[harmonic transition-state theory on RPBE//rev-vdW-DF2] the reaction RuOF* → RuO* + F* on Ru(0001) precovered with 23.6 B per nm², 1.02 nm² cell (remark: the surface itself rearranges; the layer rearranges into a lower form than its reference; the layer has a lower arrangement that the search missed; the search may have missed a lower arrangement of the layer; only an estimate, as no saddle converged): base-10 logarithm of the per-site reverse rate constant in s⁻¹ at 300 °C and unit coverages = 2.3
[harmonic transition-state theory on rev-vdW-DF2] the reaction AlFI* → AlI* + F* on Al-terminated Al3Ta(110) (remark: this method missed its lab check on barriers; the surface itself rearranges): base-10 logarithm of the per-site reverse rate constant in s⁻¹ at 300 °C and unit coverages = 12.1
[harmonic transition-state theory on rev-vdW-DF2] CH2CC(C)CHCHC* dissociation into CH2CCCHCHC* and C* on the Ni/Si-terminated NiSi(111) surface (remark: this method missed its lab check on barriers; the surface itself rearranges): base-10 logarithm of the per-site reverse rate constant in s⁻¹ at 300 °C and unit coverages = 1.7
[harmonic transition-state theory on rev-vdW-DF2] the reaction Mo(N(CH3)2)4* → Mo(N(CH3)2)3* + N(CH3)2* on Si-terminated tetragonal MoSi2(112) precovered with 15.7 Si per nm², 1.65 nm² cell (remark: this method missed its lab check on clean surfaces' barriers; the surface itself rearranges; an adsorbed state may be short-lived; the layer rearranges into a lower form than its reference; the barrier may be too high, as the path starts above the reactants' lowest state; the search may have missed a lower arrangement of the layer; the layer is metastable): base-10 logarithm of the per-site reverse rate constant in s⁻¹ at 300 °C and unit coverages = -6.5
[harmonic transition-state theory on RPBE//rev-vdW-DF2] splitting of chemisorbed or physisorbed CCCHCC into CHCC* + C2* on aluminum-terminated θ-CuAl2(001) (remark: the surface itself rearranges): base-10 logarithm of the per-site reverse rate constant in s⁻¹ at 300 °C and unit coverages = 5.3
[harmonic transition-state theory on r2SCAN+rVV10//rev-vdW-DF2] the reaction Mo(HF)NF3* → MoNF3* + HF* on Mo/N-terminated β-Mo2N(001) (remark: the same calculation in rev-vdW-DF2 missed its lab check on barriers; a lower minimum than the products' lies just after the saddle): base-10 logarithm of the per-site reverse rate constant in s⁻¹ at 300 °C and unit coverages = 9.3
[harmonic transition-state theory on rev-vdW-DF2] the reaction CoH(PF3)2* → Co(PF3)2* + H* on Co/Si-terminated CoSi(100) (remark: this method missed its lab check on barriers; a bond is so stretched that an adsorbate may be little more than its pieces): base-10 logarithm of the per-site reverse rate constant in s⁻¹ at 300 °C and unit coverages = 11.0
[harmonic transition-state theory on rev-vdW-DF2] H2O* + I* → HI* + OH* on γ-TiAl(110) (Al termination) (remark: this method missed its lab check on barriers): base-10 logarithm of the per-site reverse rate constant in s⁻¹ at 300 °C and unit coverages = 11.1
[harmonic transition-state theory on RPBE//rev-vdW-DF2] the reaction TiCpCl* → TiCl* + (Cp)* on Si-terminated C54-TiSi2(111) (remark: the surface itself rearranges; the saddle is mainly another motion than the bond's breaking): base-10 logarithm of the per-site reverse rate constant in s⁻¹ at 300 °C and unit coverages = 6.8
[harmonic transition-state theory on rev-vdW-DF2] H2O_ads + O_ads → 2 OH_ads on the (111) surface of molybdenum (remark: this method missed its lab check on barriers): base-10 logarithm of the per-site reverse rate constant in s⁻¹ at 300 °C and unit coverages = 9.7
[harmonic transition-state theory on optB88-vdW//rev-vdW-DF2] cyclo[CH(SiI)CHCHCHCH]* -> cyclo[CH(Si)CHCHCHCH]* + I* on Si-terminated TaSi2(10-12) (remark: the same calculation in rev-vdW-DF2 missed its lab check on barriers; the surface itself rearranges; the barrier may be too low, as DFT didn't follow the whole path): base-10 logarithm of the per-site reverse rate constant in s⁻¹ at 300 °C and unit coverages = 5.5
[harmonic transition-state theory on RPBE//rev-vdW-DF2] the reaction SiCl3CH3* → SiCl2CH3* + Cl* on Si-terminated PtSi(011) (axes b < a < c): base-10 logarithm of the per-site reverse rate constant in s⁻¹ at 300 °C and unit coverages = -5.6, log10 of the reactive uptake coefficient per gas-surface collision at T = 300 °C = -13.6